Calculations on MoO2Br adsorbed on Mo(110) with detailed balance with unit sticking on RPBE//rev-vdW-DF2 (remark: the same calculation in rev-vdW-DF2 missed its lab check on binding energies; some starts fell apart, so it may be short-lived) yield a log10(k_d/s⁻¹) for desorption at 200 °C of -21.6, a log10(k_d/s⁻¹) for desorption at 300 °C of -14.6 and a log10(k_d/s⁻¹) for desorption at 400 °C of -9.7.